Calculated properties

r2SCAN predicts that MgPt$_3$B (C2, No. 5) has a states at the Fermi level of 0.27 per eV per atom. r²SCAN+rVV10 gives Pb$_2$SiSe$_4$ (P2$_1$/c, No. 14) an electrons per atom (filled shells, Pb 6s) of 1.9, a band centre from the valence band top (filled shells, Pb 6s) of -7.01 eV, an electrons per atom (filled shells, Pb 6p) of 1.6, an electrons per atom (filled shells, Si 3p) of 2.3, an electrons per atom (filled shells, Se 4p) of 4.5 and a band centre from the valence band top (filled shells, Se 4p) of -2.02 eV. r²SCAN+rVV10 gives NaTlTeBr$_6$ (P-31c, No. 163) a formation energy of -0.81 eV per atom. r²SCAN+rVV10 gives La$_2$NiP (Cmcm, No. 63) an elastic constant (C11) of 110 GPa, an elastic constant (C12) of 26.0 GPa, an elastic constant (C13) of 54.9 GPa, an elastic constant (C22) of 88.0 GPa, an elastic constant (C23) of 34.9 GPa and an elastic constant (C33) of 105 GPa. r2SCAN gives Sc$_2$NiPdSb$_2$ (Pm, No. 6) a calculated least direct gap with spin-orbit coupling of 0.22 eV. r²SCAN+U predicts that RbTl2V3F12 (R-3m) has an effective density of valence states at 300 K of 2.8e+20 per cm³, a distance to the next valence band of its spin of 0.18 eV and a distance to the valence top of the other spin of 2.34 eV. r²SCAN + spin-orbit coupling gives BaSiO3 (P21/c) a valence spin splitting of 0.00 meV, a valence spin splitting coefficient α of 0.00 eV Å, a conduction spin splitting of 0.00 meV and a conduction spin splitting coefficient α of 0.00 eV Å. r2SCAN predicts that Ni$_5$Ge (Cmmm, No. 65) has a states at the Fermi level of 0.83 per eV per atom. r²SCAN+rVV10 predicts that NpSbBr$_6$ (C2, No. 5) has an electrons per atom (filled shells, Br 4p) of 5.3 and a band centre from the valence band top (filled shells, Br 4p) of -3.10 eV. HSE06 predicts that CsK2CuO2 (Pnnm) has a calculated least direct gap of 3.18 eV and a calculated band gap with spin-orbit coupling of 3.02 eV. r2SCAN gives ordered In$_{0.5}$Al$_{0.5}$F$_2$ (C2/c, No. 15) a field gradient Vzz (In) of -4.97 ×10²¹ V/m², a field gradient's asymmetry (In) of 0.10, a quadrupole coupling size (In) of 92.8 MHz, a highest NQR line (In) of 15.5 MHz, a field gradient Vzz (Al) of -2.10 ×10²¹ V/m² and a field gradient's asymmetry (Al) of 0.02. r²SCAN+rVV10 gives Sc$_4$SnTe$_3$ (I4/mmm, No. 139) an electrons per atom (filled shells, Te 5s) of 1.7, a band centre from the Fermi level (filled shells, Te 5s) of -12.80 eV, an electrons per atom (filled shells, Te 5p) of 4.7 and a band centre from the Fermi level (filled shells, Te 5p) of -4.46 eV.